Computed values

Pt2NiCuAl6 in P3m1, No. 156, neutral vacancy on the Al sublattice (next to 3 Ni and 3 Pt), 30-atom cell, from the pure elements | PET-MAD-S 1.6 (machine-learned potential) | defect formation energy: 2.55 eV
CsTe2O6 in Fd-3m, neutral Xe interstitial, 36-atom cell, from the pure elements | r²SCAN (remark: doubtful: the cells may differ in a second way, such as a distortion that only some of them made, so their differences needn't come from the stated change) | defect formation energy: 4.37 eV
AgIn4 in I4/mmm, neutral In vacancy (next to 4 Ag and 8 In), 25-atom cell, Ag-rich | GGA-PBEsol | defect formation energy: 0.52 eV
Ni5Cu2Ga in I4/mmm, neutral Ni vacancy (next to 4 Ga and 8 Ni), 32-atom cell, from the pure elements | N12 (remark: doubtful: it includes the strain energy of another functional's geometry) | defect formation energy: 1.46 eV
Fe3PtNi4 in Pmmm, No. 47, neutral vacancy on the Ni sublattice, 32-atom cell, from the pure elements | r²SCAN | defect formation energy: 1.72 eV
Sb4Te2Se in C2/m, neutral Sb vacancy (site 4 of 4), 42-atom cell, from the pure elements | PET-OMAD-S+D3(BJ) (machine-learned potential) | defect formation energy: 1.01 eV
Hf9In2Al in P4/mmm, No. 123, neutral Al-on-In antisite defect, 24-atom cell, from the pure elements | HSE (remark: doubtful: it includes the strain energy of another functional's geometry) | defect formation energy: -0.25 eV
PbC4O4 in I4_1/amd, No. 141, neutral vacancy on the C sublattice (3-fold site), 36-atom cell, from the pure elements | mBEEF (remark: doubtful: it includes the strain energy of another functional's geometry) | defect formation energy: 1.75 eV